According to r2SCAN meta-GGA, the random-alloy phase of Gd₀.₅Ho₁.₅Ti₂O₇ (#227) has a mean abs. μ_spin in Gd spheres (excl. Ho 4f moments) of 6.83 μB.